When L12 FePd3 (P = 10 GPa) is calculated with DFT-r2SCAN, the N(E) within ~0.2 eV of E_F is 0.556 states/eV per atom, the ⟨v_F⟩ is 4.132 10⁵ m/s, the spin polarisation of the electronic states near the Fermi level is -44.49 % and the maximum atom-resolved spin moment is 3.533 Bohr magnetons. When FePd3 (Pm-3m) at ambient pressure is measured, the ordered moment is 2.86 μB (for Fe, ordered alloy, neutron diffraction).
When Ta2AlC MAX phase (P63/mmc) (under biaxial strain of +1.2% in the (10-10) plane) is calculated with PBEsol+SOC, the N(E) within ~0.2 eV of E_F is 0.372 states/eV per atom.
We ran WC on antiperovskite Sc3InN (Pm-3m) (-1% uniaxial strain along [111]) and found that its N(E) within ~0.2 eV of E_F is 0.474 states/eV per atom.
When PdNiSi2 (Pmm2) is calculated with BLYP, the N(E) within ~0.2 eV of E_F is 0.332 states/eV per atom and the ⟨v_F⟩ is 5.958 10⁵ m/s.
We ran mTASK on Ba2Zn3 (P-3m1) and found that its N(E) within ~0.2 eV of E_F is 0.539 states/eV per atom.
When Pb5Sb2OTe (P4/mmm) is calculated with DFT (LDA), the N(E) within ~0.2 eV of E_F is 0.182 states/eV per atom.
When Pt5Au (P4/mmm) (under biaxial strain of +2.4% in the (001) plane) is calculated with WC, the N(E) within ~0.2 eV of E_F is 1.464 states/eV per atom.
When CsCl-type IrAl is calculated with DFT-HSE06, the N(E) within ~0.2 eV of E_F is 0.143 states/eV per atom.